Simulation summary

rhombohedral In4PSb3 in R3m (using the Ga4PSb3 cell parameters) was studied in HSE06 (remark: doubtful), where its computed direct band gap equals 0.216 eV. Within rVV10, anhydrite (CaSO4) (ε = +1.6% along [100], all other strain components zero) is found to have a computed direct band gap of 6.367 eV. Within DD-r2SCANH, tetragonal ZrGeO4 in I41/amd ((001) in-plane biaxial strain of -0.5%) is found to have a computed direct band gap of 7.424 eV. cubic Cs2LiTlCl6 in Fm-3m ((001) in-plane biaxial strain of +1%) was studied in LDA, where its computed direct band gap equals 1.428 eV. rhombohedral RbYSTe in R3m (using the CsYSTe cell parameters) was studied in HSE06, where its computed direct band gap equals 2.458 eV. monoclinic Mg2HfO4 in C2/m was studied in RS-DDH, where its computed direct band gap equals 6.647 eV. cubic HfTa2O7 in Pa-3 was studied in HSE06, where its computed direct band gap equals 5.839 eV. Within DD-PBE0, monoclinic ZnHgO2 in C2/c ((001) in-plane biaxial strain of -3%) is found to have a computed direct band gap of 2.220 eV. Within r²SCAN, HfOS in P4/nmm is found to have a computed direct band gap of 1.496 eV. Within evGW@r2SCAN, tetragonal BeZnTe2 in P-4m2 is found to have a computed direct band gap of 2.968 eV. Within HLE16, hexagonal KRhO2 in P63/mmc is found to have a computed direct band gap of 1.763 eV. C40 CrSi2 in P6222 was studied in HSE06, where its computed direct band gap equals 1.636 eV. As measured, it has a smallest direct gap of 0.67 eV (optical absorption). tetragonal AgHg2InSe4 in I-42m ((001) in-plane biaxial strain of -3%, no out-of-plane cell relaxation) was studied in HISS, where its computed direct band gap equals 0.874 eV, its energy difference ΔE with respect to the unstrained lattice equals 19.93 meV atom⁻¹ and its avg. in-plane stress (+ = tension) equals -4.074 GPa. Within GFN1-xTB (tight binding), AlB4N3P2 in R3m (-2% biaxial strain in the (0001) plane) (remark: doubtful: the gap is so narrow that the bands may be crossed or inverted) is found to have a computed direct band gap of 0.086 eV. Within HSE06, hexagonal BiCuO2 in P63/mmc is found to have a computed direct band gap of 2.699 eV. Within revPBE0, orthorhombic PbSn3S4 in Cmmm is found to have a computed direct band gap of 0.400 eV. Within PBE0, tetragonal K3Ca2F7 in I4/mmm is found to have a computed direct band gap of 8.953 eV. Within DD-r2SCANH, rhombohedral YScIn2N4 in R-3m is found to have a computed direct band gap of 3.245 eV. rhombohedral CS14 in R-3m (at 4.5 gigapascals) was studied in RS-DDH, where its computed direct band gap equals 3.486 eV. tetragonal InAl4Sb5 in I-4 was studied in PBEsol, where its computed direct band gap equals 1.086 eV. Within PBEsol, monoclinic MgHg2S3 in Cc (ε = +3.6% along [010], all other strain components zero) is found to have a computed direct band gap of 0.504 eV. monoclinic SO3 in P21/c ((010) in-plane biaxial strain of +2%) was studied in r2SCAN+rVV10, where its computed direct band gap equals 6.225 eV. Within MS2, rhombohedral KNa2Au3SbAs in R3m is found to have a computed direct band gap of 0.424 eV. trigonal NaLiTa2S4 in P-3m1 ((0001) in-plane biaxial strain of -1.5%, no out-of-plane cell relaxation) was studied in mBEEF, where its computed direct band gap equals 1.806 eV.